Computed values

half-Heusler ThRhSb(110) surface, 11.7 Å slab by r²SCAN => calculated electronic band gap 0.27 eV
Mg5RhCu4 intermetallic (P4/mmm), point defect Ag(Mg) (site 2 of 3), substitution level 1/20 by r²SCAN => cell length a 3.133 Å, length of lattice vector c 15.31 Å, mean distance between the dopant and its 8 nearest neighbours 2.681 Å, change in average atomic volume -0.459 %
Al7N2As5 (Cm), Si substituting for As (site 3 of 3), 1 in 10 by r²SCANh (remark: doubtful) => net μ_spin per cell 0.000 μB, maximum site-projected spin moment 0.000 μB
VIr5 (Cmmm), (100) surface, 3.8 Å film by vdW-DF-C09 => WF 5.05 eV
Nb6PtGa (I4/mmm) by PET-MAD-S 1.6 (machine-learned potential) => lowest ω_opt(Γ) (< 0 if imaginary) 60.75 cm^-1
bismuth titanium oxide Bi2TiO5 (Cmc2_1), point defect S(O) (1-fold site), substitution level 1/20 by PBEsol => calculated largest energy gap near the Fermi level 2.485 eV, calculated occupied-unoccupied gap 2.485 eV
LiZrRhSn intermetallic (F-43m), (110) surface plane, 6.8 Å slab by r²SCAN => surface formation energy 1.61 J m⁻²
Ba2NiTe4O10Cl2 (P-1), neutral O vacancy (site 1 of 5), 38-atom cell, from the pure elements by N12 (remark: doubtful: it includes the strain energy of another functional's geometry) => formation energy E_f 2.83 eV